1. Rb2KB2Ta3O12 (Amm2): DFT (PBEsol) average distance from Rb to its 17 nearest neighbors 3.095 angstrom